## fcc Sr(100) surface
r2SCAN results
workfunction: 2.55 eV
measured: Sr (Fm-3m): work function = 2.7 eV (approximate value, photoelectric)

## Cu2Ga2SeS3 [C2]
r2SCAN results
volume per atom: 19.3 Å3/atom